1. cubic ZrN (space group Fm-3m), under [111] uniaxial compressive stress: PBEsol true compressive stress at 0.8% compression 2.56 GPa, true compressive stress at 2% compression 6.41 GPa, true compressive stress at 4% compression 13.0 GPa, true compressive stress at 6% compression 20.1 GPa, true compressive stress at 8% compression 27.4 GPa, true compressive stress at 10% compression 34.2 GPa